Calculated properties

Formula & Symmetry & Theory & Electronic DOS in a window of about ±0.2 eV centered on the Fermi energy [states/eV per atom] \\
\hline
BiNbTe₄ & P6̄m2 & PBE+D3(BJ) & 0.865 \\